Simulation summary

monoclinic Ce2AlVO6 (P2_1/c, #14) was studied in r2SCAN+U, where its average volume of cerium atoms by Bader partitioning equals 16.5 Å3, its average volume of aluminum atoms by Bader partitioning equals 3.1 Å3, its average volume of vanadium atoms by Bader partitioning equals 7.5 Å3 and its average volume of oxygen atoms by Bader partitioning equals 11.8 Å3. Within r2SCAN+U+rVV10, TiCl3 (C2/m) is found to have an average volume of titanium atoms by Bader partitioning of 9.5 Å3 and an average volume of chlorine atoms by Bader partitioning of 29.1 Å3. Within DFT-r2SCAN, tetragonal ZrCoAs2 (P4/nmm, #129) is found to have an average volume of zirconium atoms by Bader partitioning of 13.8 Å3, an average volume of cobalt atoms by Bader partitioning of 11.6 Å3 and an average volume of arsenic atoms by Bader partitioning of 19.9 Å3. Within DFT-r2SCAN, La3AgAu2 (P4/mmm) is found to have an average volume of lanthanum atoms by Bader partitioning of 23.4 Å3, an average volume of silver atoms by Bader partitioning of 30.1 Å3 and an average volume of gold atoms by Bader partitioning of 31.2 Å3. tetragonal Sr2Pd4InSb3 (P-4m2, #115) was studied in DFT-r2SCAN, where its average volume of strontium atoms by Bader partitioning equals 19.5 Å3, its average volume of palladium atoms by Bader partitioning equals 22.9 Å3, its average volume of indium atoms by Bader partitioning equals 21.9 Å3 and its average volume of antimony atoms by Bader partitioning equals 26.5 Å3. tetragonal Sr2MgAl (P4/mmm, #123) was studied in DFT-r2SCAN, where its average volume of strontium atoms by Bader partitioning equals 23.3 Å3, its average volume of magnesium atoms by Bader partitioning equals 43.1 Å3 and its average volume of aluminum atoms by Bader partitioning equals 44.9 Å3. Within DFT-r2SCAN, tetragonal La2PdGa10 (I4/mmm, #139) is found to have an average volume of lanthanum atoms by Bader partitioning of 23.2 Å3, an average volume of palladium atoms by Bader partitioning of 19.8 Å3 and an average volume of gallium atoms by Bader partitioning of 18.8 Å3. Within DFT-r2SCAN, monoclinic SrAu11Ga (C2/m, #12) is found to have an average volume of strontium atoms by Bader partitioning of 18.1 Å3, an average volume of gold atoms by Bader partitioning of 19.9 Å3 and an average volume of gallium atoms by Bader partitioning of 12.4 Å3. Within DFT-r2SCAN, Sc6TiRh5 (Cmmm) is found to have an average volume of scandium atoms by Bader partitioning of 10.6 Å3, an average volume of titanium atoms by Bader partitioning of 15.6 Å3 and an average volume of rhodium atoms by Bader partitioning of 25.2 Å3. Within DFT-r2SCAN, Zr8Co2Ni (C2/m) is found to have an average volume of zirconium atoms by Bader partitioning of 18.3 Å3, an average volume of cobalt atoms by Bader partitioning of 22.1 Å3 and an average volume of nickel atoms by Bader partitioning of 23.8 Å3. Within r2SCAN+U, triclinic MgV2O2F6 (P1, #1) is found to have an average volume of magnesium atoms by Bader partitioning of 4.6 Å3, an average volume of vanadium atoms by Bader partitioning of 7.8 Å3, an average volume of oxygen atoms by Bader partitioning of 16.6 Å3 and an average volume of fluorine atoms by Bader partitioning of 16.4 Å3. Within DFT-r2SCAN, PrAsS (Pnma) is found to have an average volume of praseodymium atoms by Bader partitioning of 19.2 Å3, an average volume of arsenic atoms by Bader partitioning of 24.4 Å3 and an average volume of sulfur atoms by Bader partitioning of 26.4 Å3. Within DFT-r2SCAN, rhombohedral Rb2Hf3OF12 (R-3m, #166) is found to have an average volume of rubidium atoms by Bader partitioning of 25.5 Å3, an average volume of hafnium atoms by Bader partitioning of 9.3 Å3, an average volume of oxygen atoms by Bader partitioning of 12.7 Å3 and an average volume of fluorine atoms by Bader partitioning of 13.5 Å3. Within DFT-r2SCAN, orthorhombic YAl (Pbcm, #57) is found to have an average volume of yttrium atoms by Bader partitioning of 18.5 Å3 and an average volume of aluminum atoms by Bader partitioning of 28.6 Å3. tetragonal Ba2Pt3CuGe4 (P-4m2, #115) was studied in DFT-r2SCAN, where its average volume of barium atoms by Bader partitioning equals 23.6 Å3, its average volume of platinum atoms by Bader partitioning equals 24.3 Å3, its average volume of copper atoms by Bader partitioning equals 15.8 Å3 and its average volume of germanium atoms by Bader partitioning equals 17.7 Å3. monoclinic Mg4GeS6 (Cc, #9) was studied in DFT-r2SCAN, where its average volume of magnesium atoms by Bader partitioning equals 6.5 Å3, its average volume of germanium atoms by Bader partitioning equals 11.8 Å3 and its average volume of sulfur atoms by Bader partitioning equals 34.2 Å3.